| compound | case | method | remark | reaction energy (each species adsorbed separately) [eV] |
|---|---|---|---|---|
| the reaction BH2OC(CF3)(CHC(CF3)(O))* → hfac* + BH2* on Ru(0001) | hfac: hexafluoroacetylacetonate | rev-vdW-DF2 | not checked against measurements | 0.32 |
| surface reaction CHC_ads → C2_ads + H_ads on single-crystal Mo(110) | - | optB88-vdW//rev-vdW-DF2 | not checked against measurements | -0.14 |